We ran hybrid DFT (HSE06) on HfPo(10$\bar{1}$0) surface (P6$_{3}$/mmc, no. 194) (d$_{slab}$ = 9.6 Å) and found that its DOS within ~0.2 eV of E$_{F}$ is 0.524 states/eV per atom.
We ran HSE06+D3(BJ) on Mo2ReSSe5 (Cm) and found that its DOS within ~0.2 eV of E$_{F}$ is 0.389 states/eV per atom.
When RhPt$_{4}$Al$_{5}$(101) surface (P4/m, no. 83) (d$_{slab}$ = 11.3 Å) is calculated with hybrid DFT (HSE06), the DOS within ~0.2 eV of E$_{F}$ is 0.271 states/eV per atom.
When nickel monoaluminide (NiAl) (P3m1, no. 156) is calculated with DFT (LDA), the DOS within ~0.2 eV of E$_{F}$ is 0.581 states/eV per atom.
We ran optB88-vdW on La$_{2}$RhPdGe$_{4}$(110) surface (Amm2, no. 38) (d$_{slab}$ = 7.7 Å) and found that its DOS within ~0.2 eV of E$_{F}$ is 0.575 states/eV per atom.
When SrRhCoSi$_{2}$(100) surface (I$\bar{4}$m2, no. 119) (d$_{slab}$ = 4.0 Å) is calculated with HISS, the DOS within ~0.2 eV of E$_{F}$ is 0.467 states/eV per atom.
We ran TM on TaV$_{2}$Co$_{5}$ (I4/mmm, no. 139) and found that its DOS within ~0.2 eV of E$_{F}$ is 0.944 states/eV per atom.
We ran DFT (PBEsol) on the (101) surface of Co5InAl4 (P4/mmm) (8.4 Å film) and found that its DOS within ~0.2 eV of E$_{F}$ is 0.730 states/eV per atom, its spin polarization near the Fermi level is -28.22 % and its maximum spin magnetic moment on a single atom is 1.447 μ_B.
We ran DFT (PBEsol) on Ta$_{2}$WMo$_{3}$N$_{4}$ (P4mm, no. 99) and found that its DOS within ~0.2 eV of E$_{F}$ is 0.299 states/eV per atom, its Voigt–Reuss–Hill shear modulus is 184.4 GPa, its Young's modulus (Voigt–Reuss–Hill average) is 469.9 GPa, its C$_{11}$ is 591.3 GPa, its C$_{12}$ is 314.7 GPa and its C$_{13}$ is 183.7 GPa.
We ran HSEsol on Ti$_{8}$Ta (I4/mmm, no. 139) and found that its DOS within ~0.2 eV of E$_{F}$ is 1.003 states/eV per atom.
We ran DFT (PBEsol) on Ti$_{2}$RuRh(110) surface (Fm$\bar{3}$m, no. 225) (d$_{slab}$ = 6.5 Å) (remark: doubtful) and found that its DOS within ~0.2 eV of E$_{F}$ is 0.732 states/eV per atom.
We ran r2SCAN+rVV10 on CaMgGa$_{2}$Al(100) surface (I$\bar{4}$m2, no. 119) (d$_{slab}$ = 6.4 Å) and found that its DOS within ~0.2 eV of E$_{F}$ is 0.651 states/eV per atom.
When ScCoNiGe2 (I-4m2) is calculated with HSEsol, the DOS within ~0.2 eV of E$_{F}$ is 0.309 states/eV per atom, the spin polarization near the Fermi level is 9.93 % and the maximum spin magnetic moment on a single atom is 1.551 μ_B.
When LaCu$_{2}$Zn$_{4}$(101) surface (I4/mmm, no. 139) (d$_{slab}$ = 4.0 Å) is calculated with hybrid DFT (HSE06), the DOS within ~0.2 eV of E$_{F}$ is 0.511 states/eV per atom.
When Ni$_{6}$In$_{2}$N(111) surface (Fm$\bar{3}$m, no. 225) (d$_{slab}$ = 4.3 Å) is calculated with DFT (r2SCAN), the DOS within ~0.2 eV of E$_{F}$ is 0.893 states/eV per atom.
We ran r2SCAN+rVV10 on the (100) surface of CaLa2Ni2 (Cmmm) (6.2 Å film) and found that its DOS within ~0.2 eV of E$_{F}$ is 0.978 states/eV per atom.
We ran DFT (PBEsol) on Nb$_{4}$Ru$_{5}$Zn(110) surface (P4/mmm, no. 123) (d$_{slab}$ = 6.7 Å) and found that its DOS within ~0.2 eV of E$_{F}$ is 0.737 states/eV per atom.
We ran DFT (PBEsol) on Y$_{3}$PtGa$_{3}$Sn$_{2}$(10$\bar{1}$0) surface (P$\bar{6}$2m, no. 189) (d$_{slab}$ = 18.8 Å) and found that its DOS within ~0.2 eV of E$_{F}$ is 0.402 states/eV per atom.
We ran DFT (r2SCAN) on Fe$_{3}$PtNi$_{2}$(110) surface (P4/mmm, no. 123) (d$_{slab}$ = 5.5 Å) and found that its DOS within ~0.2 eV of E$_{F}$ is 0.673 states/eV per atom and its maximum spin magnetic moment on a single atom is 3.348 μ_B.
We ran DFT (PBEsol) on Au4Cu (I4/m) and found that its DOS within ~0.2 eV of E$_{F}$ is 0.289 states/eV per atom.
We ran WC on Mg$_{5}$NiZn$_{4}$(110) surface (P4/mmm, no. 123) (d$_{slab}$ = 4.5 Å) (remark: doubtful) and found that its DOS within ~0.2 eV of E$_{F}$ is 0.424 states/eV per atom.
We ran MS-PBEl on perovskite CaNbO$_{3}$(100) surface (d$_{slab}$ = 11.3 Å) and found that its DOS within ~0.2 eV of E$_{F}$ is 0.416 states/eV per atom.
When Ni$_{3}$Sb$_{2}$As$_{2}$(010) surface (P2$_{1}$/c, no. 14) (d$_{slab}$ = 9.5 Å) is calculated with DFT (r2SCAN), the DOS within ~0.2 eV of E$_{F}$ is 0.543 states/eV per atom.
We ran WC on ordered Hf$_{0.5}$Zr$_{0.5}$N(010) surface (C2/m, no. 12) (d$_{slab}$ = 4.7 Å) and found that its DOS within ~0.2 eV of E$_{F}$ is 0.629 states/eV per atom.